Simulation summary

When PrNiZn4 (space group P-6m2) is calculated with r²SCAN, the mass density is 7.70 g/cc, the formation energy with respect to competing phases is 3 meV atom⁻¹ and the total DOS at the Fermi energy is 0.52 per eV per atom.
When Dy$_{4}$Ir$_{7}$Ge$_{6}$ (dysprosium iridium germanide) (space group Im$\bar{3}$m) is calculated with r²SCAN, the mass density is 13.89 g/cc, the formation energy with respect to competing phases is -83 meV atom⁻¹ and the total DOS at the Fermi energy is 0.30 per eV per atom.
When Ti$_{3}$Cu$_{2}$ intermetallic (space group I4/mmm) is calculated with r²SCAN, the mass density is 6.10 g/cc, the formation energy with respect to competing phases is 56 meV atom⁻¹, the cohesion energy is 4.44 eV atom⁻¹ and the total DOS at the Fermi energy is 1.11 per eV per atom.
When Pd(HF$_{2}$)F$_{4}$ (space group C2/c) is calculated with r²SCAN, the mass density is 3.85 g/cc, the formation energy with respect to competing phases is 11 meV atom⁻¹ and the cohesion energy is 2.72 eV atom⁻¹.
When InAl3P4 (space group P-43m) is calculated with r²SCAN+rVV10, the mass density is 3.07 g/cc, the formation energy with respect to competing phases is 11 meV atom⁻¹ and the cohesion energy is 4.13 eV atom⁻¹.
When ScHf$_{5}$Si$_{4}$ (scandium hafnium silicide) (space group Amm2) is calculated with r²SCAN, the mass density is 9.61 g/cc, the formation energy with respect to competing phases is 29 meV atom⁻¹, the cohesion energy is 6.26 eV atom⁻¹ and the total DOS at the Fermi energy is 0.75 per eV per atom.
When Ag$_{5}$Zn$_{4}$In intermetallic (space group P4/mmm) is calculated with r²SCAN, the mass density is 9.26 g/cc, the formation energy with respect to competing phases is 31 meV atom⁻¹, the cohesion energy is 2.29 eV atom⁻¹ and the total DOS at the Fermi energy is 0.23 per eV per atom.
We ran r²SCAN on TbCdSn intermetallic (space group P6$_{3}$/mmc) and found that its mass density is 8.43 g/cc, its formation energy with respect to competing phases is 12 meV atom⁻¹ and its total DOS at the Fermi energy is 0.17 per eV per atom.